Simulation summary

formula & space group & system & theory & theoretical E$_{gap}$ [eV] \\
\hline
AgInSn & C2/m & -2% uniaxial strain along [001] & r2SCAN meta-GGA & 0.00 \\
MnN & I4/mmm & -2% biaxial strain in the (100) plane & PBEsol+SOC & 0.00 \\
CaHF & P4$_2$22 & - & HSE06 hybrid DFT & 4.64 \\
AuSn2Sb3 & Cc & - & optB88-vdW & 0.00 \\